We ran HSEsol on a (10-10) slab of Pd₂Co₃Fe (space group P-3m1, #164) (thickness t = 9.0 Å) and found that its computed band gap is 0.00 eV.
We ran HSEsol on the (10-10) surface of SrPt2CuSi2 (space group P-3m1) (10.8 Å film) and found that its computed band gap is 0.00 eV.
When Fe₇V₆ (space group R-3m, #166) is calculated with r2SCAN+rVV10 (remark: doubtful), the computed band gap is 0.00 eV.
When a (110) slab of In₄ZnBa (space group Cmcm, #63) (thickness t = 9.0 Å) is calculated with LDA, the computed band gap is 0.00 eV.
We ran GGA-PBEsol on the (0001) surface of Fe3Pt (space group R-3m) (4.3 Å film) and found that its computed band gap is 0.00 eV.
We ran HISS+SOC on a (001) slab of NiTa (space group P4/nmm, #129) (thickness t = 5.8 Å) and found that its computed band gap is 0.00 eV.
We ran HSE on WCo₂SiGe (space group Cmcm, #63) and found that its computed band gap is 0.00 eV.
We ran GGA-PBEsol on a (11-20) slab of PbFrCO₃F (space group P-6m2, #187) (thickness t = 5.4 Å) and found that its computed band gap is 3.51 eV.